r2SCAN predicts that A15 V$_3$Co has a mean on site force constant (V) of 188 N/m and a mean on site force constant (Co) of 161 N/m.
r2SCAN gives Bi2 Cl1 Lu1 O4 [P4/mmm, No. 123] a mean on site force constant (Lu) of 180 N/m, a mean on site force constant (Bi) of 230 N/m, a mean on site force constant (O) of 164 N/m and a mean on site force constant (Cl) of 32 N/m.
r²SCAN+rVV10 gives Ba2 Bi2 O2 Te3 [C2/m, No. 12] a mean on site force constant (Ba) of 83 N/m, a mean on site force constant (Bi) of 131 N/m, a mean on site force constant (O) of 120 N/m and a mean on site force constant (Te) of 60 N/m.
r2SCAN gives ZrCuSiAs-type LaMnAsO a mean on site force constant (La) of 171 N/m, a mean on site force constant (Mn) of 111 N/m, a mean on site force constant (As) of 118 N/m and a mean on site force constant (O) of 132 N/m.